DFT results

DFT (PBEsol) gives PoS<sub>2</sub>Sn<sub>6</sub>Te<sub>3</sub> (C2/m) (uniaxially strained by +1.5% along [010]) an energy relative to the unstrained cell of 0.807 meV/atom and a uniaxial stress, positive in tension of 0.591 GPa.
r2SCAN+D3(BJ)-ATM+SOC predicts that Cd<sub>2</sub>La<sub>5</sub>Sn (I4/mcm) has a density of states within about 0.4 eV of the Fermi level of 1.163 states/eV per atom.
DFT (PBEsol) predicts that InOSc<sub>3</sub> (Pm-3m) has a bulk modulus of 108 GPa.
When I3Ru (hexagonal, P63/mcm) is measured, the density is 6 g/cm³ (298 K). r2SCAN+rVV10 gives I<sub>3</sub>Ru (P-31m) a lattice constant a of 6.806 Å, a lattice constant c of 6.467 Å, a density of 6.168 g/cm³ and a mean distance to the nearest neighbour of 2.679 Å.
HSE06 hybrid DFT predicts that InMnNNi<sub>2</sub> (P4/mmm) has a density of states within about 0.2 eV of the Fermi level of 0.213 states/eV per atom, a spin polarisation near the Fermi level of -41.75 % and a largest spin moment on one atom of 3.621 μB.
MACE-MPA-0 (machine-learned potential) gives Al<sub>2</sub>As<sub>3</sub>In<sub>2</sub>P (Cmm2) (+3% (001) biaxial strain) an energy relative to the unstrained cell of 9.818 meV/atom and a mean in-plane stress, positive in tension of 2.101 GPa.
DFT (PBEsol) gives In<sub>2</sub>MgS<sub>3</sub> (P-3m1) a bulk modulus of 68 GPa.
DFT (PBEsol) gives CuFe<sub>2</sub>Si (Fm-3m) a largest spin moment on one atom of 1.182 μB.
r2SCAN meta-GGA predicts that KTe<sub>2</sub>Zr (R3m) has a bulk modulus of 37 GPa.
mBEEF gives CoFe<sub>2</sub>Ni<sub>4</sub>Pt (P4/mmm) a net magnetic moment of 1.40 μB per atom.
MACE-MPA-0 (machine-learned potential) predicts that CdO<sub>2</sub>S<sub>12</sub>Sn<sub>4</sub>Sr<sub>4</sub>Zn (P-4) has a bulk modulus of 37 GPa.
rVV10 gives C14H8Te2 (P21/c) a volume of 12.8 Å³ per atom.